[hybrid DFT (HSE06)] near-interface H interstitial in SiO2/Si(110), 0.0 Å into the Si from interface 2, bonded to 1 O at charge +1, bonded to 1 Si at charge -1 (remark: one site in one model; a metastable level; a charge may be bound only by the small cell; this method missed its lab check): ε(0/-1) − E_VBM, Si = 0.58 eV, trap depth below the Si conduction band, 0/-1 transition = 0.54 eV, defect level (0/-1) above EV of a-SiO2 = 4.18 eV, trap level (0/-1) below EC of a-SiO2 = 3.29 eV
[HISS] a Si vacancy near the interface of HfO2 on Si(001), 1.7 Å into the Si from interface 1, the upper (001) face of Si against HfO2, at a site bonded to 4 Si (remark: one site in one model; includes a wider rearrangement of the stack; not converged with the cell's size; the same calculation in HSE06 missed its lab check): ε(+2/+1) − E_VBM, Si = 0.17 eV, ε(+1/-1) − E_VBM, Si = 1.28 eV